Simulation summary

crystal, symmetry, functional, splitting of the conduction edge between the spins [eV]
triclinic Fe₂MnCl₇, P1̄, r2SCAN+rVV10, 2.25
orthorhombic CrLuSe₃, Pnma, r2SCAN+rVV10, 0.00
monoclinic ZnNi₃CoO₈P, Cm, r2SCAN meta-GGA, 1.27
O1-CoO₂, P3̄m1, r2SCAN+rVV10, 0.00
CsFeCrF7, P21, r2SCAN+rVV10, 2.70
tetragonal FeLiSiO₄, I4̄, r2SCAN+rVV10, 0.00
Na2CrF6, P42/mnm, r2SCAN meta-GGA, 1.46
monoclinic TiNiNa₂O₄, P2/m, r2SCAN meta-GGA, 0.00